First-principles data

DFT-LDA predicts that PbMgBr4 [No. 10] has an atomic volume of 28 Å³ per atom. N12 gives Hg4MgO5 [No. 87] a computed band gap of 0.0 eV.